Simulation summary

Formula	Symmetry	Case	Functional	Remark	Result
Ag5Al	Pmmn	Si_Al, 1 in every 4 substituted	HISS	-	DOS within ~0.4 eV of EF 0.237 states/eV per atom
ScAu4Zn3	P4/mmm	neutral V_Zn (site 3 of 3), 32-atom supercell	OFR2	-	DOS within ~0.4 eV of EF 0.374 states/eV per atom
Mg14CuBi	P-6m2	Mn_Mg (next to 12 Mg), 1 in every 28 substituted	r²SCAN	-	DOS within ~0.4 eV of EF 0.399 states/eV per atom; near-EF spin polarization -7.83 %; total spin moment ms of the cell 3.55 Bohr magnetons; largest local spin magnetic moment μ_spin 4.288 Bohr magnetons
cubic perovskite BaNbO3	Pm-3m	Yb substituting for Ba, 1 in 8	HSE	doubtful	DOS within ~0.4 eV of EF 0.245 states/eV per atom
Mg2LaSi2	P4/mmm	neutral V_Si, 40-atom supercell	MS1	-	DOS within ~0.4 eV of EF 0.311 states/eV per atom
Cu3Zn	C2/m	-	DFT-LDA	-	DOS within ~0.4 eV of EF 0.263 states/eV per atom
C15 ZrCo2	Fd-3m	La_Zr, 1 in every 8 substituted	GGA-PBEsol	-	DOS within ~0.4 eV of EF 1.255 states/eV per atom
Ag14GaSn	Amm2	neutral V_Ag (site 5 of 7), 32-atom supercell	HSE	-	DOS within ~0.4 eV of EF 0.261 states/eV per atom
Y2PTe	R-3m	neutral Y interstitial, 28-atom cell	r2SCAN+SOC	-	DOS within ~0.4 eV of EF 0.391 states/eV per atom
Nb4VSi3	C2/c	neutral Si vacancy (next to 8 Nb and 2 Si), 32-atom cell	r²SCAN	-	DOS within ~0.4 eV of EF 0.587 states/eV per atom
TaMoFe4	F-43m	W_Mo, 1 in every 4 substituted	GGA-PBEsol	-	DOS within ~0.4 eV of EF 1.388 states/eV per atom; near-EF spin polarization 2.70 %; total spin moment ms of the cell 15.18 Bohr magnetons; largest local spin magnetic moment μ_spin 1.051 Bohr magnetons
PtNi2Ga	I-4m2	neutral V_Ni (site 1 of 2), 32-atom supercell	HSE	-	DOS within ~0.4 eV of EF 0.713 states/eV per atom
FeMn2S4	Cm	-	r²SCAN	doubtful: the average over energy may be far from the value at the Fermi level itself, and can even change the other way	DOS within ~0.4 eV of EF 0.459 states/eV per atom
K3WS4	I-43m	neutral S_W, 32-atom supercell	HISS	-	DOS within ~0.4 eV of EF 0.380 states/eV per atom
Heusler TiCu2Al	-	Ga_Ti, 1 in every 8 substituted	GGA-PBEsol	-	DOS within ~0.4 eV of EF 0.418 states/eV per atom
WMo2SnS8	P3m1	-	r2SCAN+rVV10	-	DOS within ~0.4 eV of EF 0.049 states/eV per atom
Ge2BiGaTe5	R3m	Al substituting for Ge (site 1 of 2), 25% Al	r²SCAN	-	DOS within ~0.4 eV of EF 0.286 states/eV per atom
Sr2ScAu4Ga3	P-4m2	neutral Sc_Ga (4-fold site), 30-atom supercell	GGA-PBEsol	-	DOS within ~0.4 eV of EF 0.610 states/eV per atom
BaAuSbSe3	P2_1/m	Mg_Sb, 1 in every 4 substituted	rMS-RPBEl	-	DOS within ~0.4 eV of EF 0.058 states/eV per atom
epsilon-ditungsten carbide	-	Sb_W, 1 in every 18 substituted	optB88-vdW	-	DOS within ~0.4 eV of EF 0.521 states/eV per atom
BaPd2Ag4	I4/mmm	-	r2SCAN+SOC	-	DOS within ~0.4 eV of EF 0.317 states/eV per atom
La6Ga2NO	Fm-3m	neutral La vacancy, 30-atom cell	r²SCAN	-	DOS within ~0.4 eV of EF 0.586 states/eV per atom
TaV2	P63/mmc	neutral Ta vacancy, 36-atom cell	r²SCAN	-	DOS within ~0.4 eV of EF 1.068 states/eV per atom
La2Ni2Zn	Immm	neutral V_La, 30-atom supercell	r2SCAN+rVV10+SOC	-	DOS within ~0.4 eV of EF 0.738 states/eV per atom